Computed values

Formula, Symmetry, System, Method, Remark, Principal value of A(⁶⁹Ga) closest to zero [MHz], Gallium-69 hyperfine parameter along the principal axis of second-strongest coupling [MHz], ⁶⁹Ga principal hyperfine coupling constant (largest in magnitude) [MHz]
gallium mononitride, -, "vacancy–Fe defect pair (VGa–FeGa), charge -2, spin 3, about C1 symmetry, nucleus: Ga with 4 N at 1.93 to 1.95 Å, 3.21 Å from the atom with the most spin", HSE06, the isotropic part lacks core polarization, 4.72, 5.39, 6.97
β-Ga2O3, C2/m, "F on O's site next to N on O's site, charge +1, spin 1/2, on the O site with 3 Ga at a mean 1.91 Å and the O site with 3 Ga at a mean 1.87 Å, about C1 symmetry, nucleus: Ga with 3 O at 1.83 to 1.86 Å and 1 N at 1.90 Å, 1.9 Å from the atom with the most spin", HSE06, the isotropic part lacks core polarization, -113, -120, -122